We ran a fit to the RPA's screening (on r2SCAN's bands) on hexagonal Na3P (P63/mmc) and found that its screening wavenumber is 1.01 Å⁻¹.